Simulation summary

DFT-PBEsol run on Cu3AuSn6 (space group R-3m) finished: volume = 21.1 Å³/atom